Task: estimate the r²SCAN result for orthorhombic ordered AlP0.5As0.5 (Pmn21).
Answer: computed bandgap 1.72 eV